{"compound": "bare Cu(110) surface", "system": "ordered monolayer of the carboxylic acid C5H10O2 (R-COOH → RCOO* + ½ H2, R = butyl), surface density 4.46 molecules per nm², 2 in each cell", "method": "r2SCAN+rVV10 on rev-vdW-DF2 geometries", "remark": "this kind of calculation missed its lab check; such changes were mostly too negative; a thicker slab binds a little more weakly", "change in work function on coating [eV]": -0.30}
{"compound": "layered hexagonal phase of GaN containing calcium at 16.7% and hafnium at 16.7% of the cation sites, constrained to stay flat", "system": "-2% biaxial strain relative to the wurtzite phase's (0001) plane, one Ga32Ca8Hf8N48 SQS cell", "method": "r2SCAN+rVV10", "volume per cation site [Å³]": 25.15, "c/a ratio": 1.645, "mean in-plane stress (positive if tensile) [GPa]": -16.7}
{"compound": "hydroxylated (111)-oriented slab of bixbyite Y2O3 with 3.1 bridged OH groups per nm²", "system": "C atom (in C5H7O2; bonded to 3 H and C; one of 2 alike) of reacted acetylacetone (enol) (split into C5H7O2 (on Y) and H (on O)), coverage 0.52 × 10¹⁴ cm⁻²", "method": "r2SCAN ΔSCF on r2SCAN+rVV10 geometries", "remark": "its lab check passed, but had no case like this; other products may be lower", "core-level C 1s binding energy (from the vacuum level of the adsorbate-free surface, calibrated to one measured line) [eV]": 289.54}
{"compound": "wurtzite AlN", "space_group": "P63mc", "system": "pair made of substitutional magnesium on the aluminum site and substitutional beryllium on the aluminum site, charge 0, spin 1, about C1 symmetry, nucleus: Al with 4 N at 1.83 to 1.89 Å, 1.89 Å from the atom with the most spin", "method": "DD-PBE0 on HSE06 geometries", "remark": "the sign means little, as η is near 1", "quadrupole coupling eQVzz/h of ²⁷Al [MHz]": 5.21}